Calculated properties

ωB97M-V/SMD//B3LYP-D4 with no outer waters predicts that [Sr(C10H12N2O8)(H2O)3]²⁻ in aqueous solution (tricapped trigonal prismatic, singlet, ligand bound by 2 amine N and 4 carboxyl O; ligand, in any protonation state: ethylenediaminetetraacetate) has a lowest Wiberg bond index (WBI) among the Sr–carboxyl O bonds of 0.04, a highest Wiberg bond index for coordination of the ligand's carboxyl oxygen to strontium of 0.06, a ligand amine N–Sr Wiberg bond order of 0.04, a smallest Sr–O(water) Wiberg bond index (WBI) of 0.03 and a max. WBI(Sr–OH2) of 0.05.
PBEsol ΔSCF on r²SCAN+rVV10 geometries gives a C atom (bonded to 3 H and N; one of 2 alike) of intact adsorbed 1,3-dimethylimidazol-2-ylidene on bare Co(0001) surface (coverage 1.19 per nm²) (remark: its lab check passed, but had no case like this; the hole is probably overscreened in this small cell) a C 1s binding energy (referenced to the Fermi level, calibrated to one measured line) of 285.84 eV.
RPBE//rev-vdW-DF2 predicts that the reaction SiH2F* → SiHF* + H* on Pt(111) (remark: not checked against measurements) has a surface reaction energy ΔE, each adsorbate in its own cell of -0.98 eV.
DFT-r2SCAN gives the In vacancy at the P core of the 60° perfect dislocation in InP in F-43m, cubic (Burgers vector 1/2⟨110⟩, line along ⟨110⟩, glide plane (111), core structure: glide set, with a 5/7 ring and a single period, one defect per 16.7 Å of line) (remark: a neighbour fills the vacancy at the core or in the bulk) a distance of the lowest-energy site from the dislocation core centre, charge state +1 of 2.1 angstrom and a percentage excess in Voronoi volume, in the pristine core, at its preferred site in charge state +1 of 0.7 %.
rev-vdW-DF2 predicts that RhH(PF3)4 adsorbed on Rh(111) with an O precoverage of 7.6 nm⁻² (1.57 nm² cell) (remark: this method missed its lab check on clean surfaces; an adsorbed state may be short-lived; it may split as it lands; the layer has a lower arrangement that the search missed; the search may have missed a lower arrangement of the layer) has an E_ad (negative = bound) of -0.65 eV.
HSE06 + transition-state theory with r²SCAN prefactors gives V_O defect in amorphous In-Ga-Zn oxide, In/Ga/Zn = 2/3/1 (174-atom sample no. 4) (remark: a learned potential made the glass; not checked against measurements; corrected for the glass's own relaxation) a log10 of the defect diffusion coefficient in cm²/s at 100 °C, with the Fermi level at the CBM and trapping at charge 0 of -17.4, a log10 of the defect diffusion coefficient in cm²/s at 200 °C, with the Fermi level at the CBM and trapping at charge 0 of -13.9, a log10 of the defect diffusion coefficient in cm²/s at 300 °C, with the Fermi level at the CBM and trapping at charge 0 of -11.7 and a log10 of the defect diffusion coefficient in cm²/s at 400 °C, with the Fermi level at the CBM and trapping at charge 0 of -10.1.
CCSD(T)//ωB97X-D3(BJ) gives the ligand-exchange pathway from InF3 + GeH4 to InHF2 + GeH3F in the gas phase (remark: not checked against measurements; its basis overbinds saddles with such heavy atoms, so the barrier is probably too low) an enthalpy of the singlet transition state relative to the separated reactants at 298 K of 14.0 kJ/mol.
r²SCAN+rVV10 gives SiMe3Cl adsorbed on GaN(10-10), with one NH2 on each top Ga and one H on each top N (coverage 1.01 per nm², intact) a surface deformation energy of 0.00 eV, a distortion energy of the adsorbate, E_dist,ads of 0.01 eV, an interaction energy (E_int) of the distorted fragments, adsorbate and surface of -0.46 eV and a nonlocal dispersion contribution to the adsorption energy of -0.29 eV.
r²SCAN on HSE06 geometries gives Ir on Al's site in α-Al2O3 in R-3c (charge -3, spin 1/2, about C1 symmetry, nucleus: O with 4 Al at 1.79 to 2.08 Å, 2.84 Å from the atom with the most spin) (remark: this charge is never the stable one) a ¹⁷O NQCC of 2.77 MHz and a site spin magnetisation (Voronoi-cell integration) of 0.009 electrons.
ωB97M-V//r²SCAN+rVV10 gives the reaction Zr* + 4 F* + 4 NH3(g) → Zr vacancy + Zr(NH2)4(g) + 4 HF(g) at a top Zr atom (originally bonded to 6 F; already out on the surface, 6.4 Å from its lattice site) on fluorinated monoclinic ZrO2(-111), with 18.0 F per nm² (in a rebuilt form of the surface, 1.33 nm² cell) (remark: r2SCAN+rVV10 missed its lab check on which materials etch; the surface has many rebuilt forms, and lower ones may exist; the surface is metastable, as it has a lower form) a ΔE_rxn per atom removed (overall reaction) of 7.65 eV.
r²SCAN ΔSCF on r²SCAN+rVV10 geometries predicts that an O atom (in CO2; bonded to C, and to 3 Ti of the surface) of reacted CO2 (turned into CHNO2 (with NH from the slab, on Ti)) on NH-terminated TiN(111) (1 ML of NH on the sites of the next N layer) (coverage 1.08 per nm²) (remark: its lab check passed, but had no case like this; an idealized termination; other products may be lower) has an O 1s binding energy (referenced to the Fermi level, calibrated to one measured line) of 531.64 eV.
LAK with a full core hole on r²SCAN geometries predicts that an O atom (neighbours Ga at 1.83 Å (which has 4 O), Zn at 1.89 Å (4 O), Zn at 1.90 Å (4 O)) in amorphous Ga-Zn-O with Ga:Zn = 1:1 (defect-free, quenched sample 3, 1 eV broadening, energy scale calibrated to ZnO's measured peak) (remark: not checked against measurements; a learned potential made the glass) has a cross section at the 1st of 2 maxima in the O K-edge NEXAFS spectrum of 1.10 Mb and a cross section at the 2nd of 2 maxima in the O K-edge NEXAFS of 0.45 Mb.
DFT-r2SCAN predicts that an O atom (bonded to 2 Ga and 1 Zn; 3.14 Å from the defect) at interstitial H (charge -1; as H on metal; nearest metals Zn at 1.5 Å, Zn at 2.0 Å, Zn at 2.7 Å, Zn at 2.8 Å and Zn at 3.0 Å) in amorphous Ga-Zn oxide (Ga:Zn = 1:5) (remark: such values missed their lab check; a learned potential made the glass; usually not the lowest form at this charge) has a ¹⁷O C_Q of 5.22 MHz and a η (EFG) of 0.63.
PBEsol ΔSCF on r²SCAN+rVV10 geometries predicts that a Co atom (bonded to N and 3 C) of intact adsorbed Co(CO)3(NO) on bare Ir(111) surface (coverage 0.98 per nm²) (remark: not checked against measurements; at best metastable, as a reacted form is lower; less sure for a transition metal in a compound) has an E_B(Co 2p3/2) + φ(adsorbate-free surface) − E_B(Co 2p3/2 of gaseous Co(CO)3(NO), site bonded to N and 3 C) of -2.92 eV.
PBEsol ΔSCF on r²SCAN+rVV10 geometries gives an F atom (in C5HF6O2; bonded to C; one of 6 alike) of reacted hexafluoroacetylacetone (enol) (split into C5HF6O2 (on Ti) and H (on O)) on bare anatase TiO2(101) (coverage 0.86 per nm²) (remark: not checked against measurements; other products may be lower) a ΔE_B(F 1s) vs. F bonded to C in gas-phase Hhfac, mean of 6 alike atoms of -1.10 eV.
harmonic transition-state theory on rev-vdW-DF2 predicts that Ru(cymene)(chd)(a) → Ru(cyclo[C(C(CH3)2)CHCHC(CH3)CHCH])(chd)(a) + H(a) on the Ru(0001) facet precovered by CO at 5.7 per nm² (1.59 nm² cell, chd: 1,3-cyclohexadiene, cymene: p-cymene) (remark: this method missed its lab check on clean surfaces' barriers; may be too fast, as any rise to the separated fragments isn't counted) has a log10 of the forward rate constant in s⁻¹ at 200 °C of 9.9, a log10 of the forward rate constant in s⁻¹ at 300 °C of 10.5 and a log10 of the forward rate constant in s⁻¹ at 400 °C of 10.9.
PBEsol on HSE06 geometries predicts that the Va_{O}–Sr_{Hf} complex in HfO2 in Pca21, orthorhombic (charge +1, spin 1/2, on the O site with 3 Hf at a mean 2.10 Å, about C1 symmetry) (remark: this charge is never the stable one; the electron may be partly the host's own) has a total net spin on hafnium atoms of -0.02 electrons, a total net spin on oxygen atoms of 1.01 electrons and a total net spin on strontium atoms of 0.01 electrons.
HSE06 ΔSCF on r²SCAN geometries predicts that O on N's site next to Si on B's site in h-BN in P63/mmc (at the measured lattice, charge -2, atom: Si with 2 N at 1.79 to 1.86 Å and 2 B at 2.09 to 2.12 Å, part of the defect) (remark: such values missed their lab check; the frozen core may make Si's shifts 10 to 20% too large) has a Si 2p BE shift referenced to the silicon-on-boron defect with charge +1 of -4.57 eV.
LAK on r²SCAN geometries predicts that an In atom (neighbours O at 2.10, 2.10, 2.11, 2.16 and 2.45 Å; nearest metal In at 3.09 Å; 4.9 Å from the defect) at an O vacancy holding one H (charge 0; as H on metal; the missing O was bonded to 1 Ga and 2 Zn; nearest metals Zn at 1.6 Å, Zn at 2.0 Å, Ga at 2.3 Å, In at 3.1 Å and Ga at 3.4 Å) in amorphous multicomponent oxide with In, Ga and Zn cations in a mole ratio of 5:1:3 (remark: not checked against measurements; a learned potential made the glass; it may ionize in a larger cell; the isotropic part lacks core polarization; this form is never the stable one in HSE06) has a ¹¹⁵In hyperfine tensor average (A_xx + A_yy + A_zz)/3 of 134 MHz, a ¹¹⁵In HFCC (smallest-magnitude principal component) of 125 MHz, a ¹¹⁵In hyperfine coupling tensor principal component (intermediate in magnitude) of 127 MHz and a ¹¹⁵In hyperfine coupling tensor principal component (largest in magnitude) of 149 MHz.
PBEsol on HSE06 geometries gives the Ti_{Ga}–Al_{Ga} complex in beta-Ga2O3 (charge 0, spin 1/2, on the Ga site with 6 O at a mean 2.00 Å and the Ga site with 6 O at a mean 2.00 Å, about C1 symmetry, nucleus: Ga with 4 O at 1.83 to 1.87 Å, 3.29 Å from the atom with the most spin) a site spin magnetisation (Voronoi-cell integration) of 0.003 electrons.
r²SCAN+rVV10//rev-vdW-DF2 predicts that F transfer to the surface (MoF5* → MoF4* + F*) on the Si-terminated Mo3Si(110) slab with a preadsorbed I layer of 5.2 atoms nm⁻² (1.35 nm² cell) (remark: the same calculation in rev-vdW-DF2 missed its lab check on clean surfaces' barriers) has a forward activation barrier from the adsorbed reactant of 0.48 eV, a TS energy vs. gas-phase reactant of -2.05 eV and a transition-state destabilization relative to the clean surface, both energies referenced to the gas (positive = less stable) of 0.84 eV.
ωB97M-V/C-PCM//B3LYP-D4 predicts that F⁻-induced Si–O bond scission of Si(OH)3-OH in water (1 further explicit water, etchant at 1 mol/L, associative path) (remark: this method missed its lab check; with so few waters the barrier may be far off) has a Gibbs energy of activation at 25 °C taken as the largest increase from the reactants or any preceding minimum of 57.9 kJ/mol and a log10 of the per-bond transition state theory rate in s⁻¹ at 25 °C in 1 M etchant of 2.6.
harmonic transition-state theory on optB88-vdW//rev-vdW-DF2 predicts that the dissociation of MoO(acac)* into Mo(acac)* and O* on Mo(321) (acac: acetylacetonate) (remark: the same calculation in rev-vdW-DF2 missed its lab check on barriers) has a log10 of the forward rate constant in s⁻¹ at 200 °C of 3.6, a log10 of the forward rate constant in s⁻¹ at 300 °C of 5.2, a log10 of the forward rate constant in s⁻¹ at 400 °C of 6.3 and a 300 °C reverse rate constant per site at unit coverages, log10(k/s⁻¹) of 8.5.
DFT-r2SCAN predicts that an In atom (bonded to 5 O; 3.68 Å from the defect) at an O vacancy with one H 3.5 Å away (charge -1; as H on metal; the missing O was bonded to 3 In and 1 Ga; the metals nearest to the vacant site are In at 1.6 Å, In at 1.8 Å, In at 2.2 Å, Zn at 3.5 Å and Ga at 3.6 Å) in InGaZnO4 in the amorphous state (remark: not checked against measurements; a learned potential made the glass; metals trap two of the electrons, and in HSE06 such forms are almost never as stable as charge +1; without the cell's charged background, about 0.2 eV higher per unit of positive charge; with the core hole its sign may differ) has an initial-state In 1s binding energy relative to the average for indium in the defect-free film of 0.10 eV and a ΔE_B(In 1s, initial state) with respect to the same site in the defect-free cell of -0.10 eV.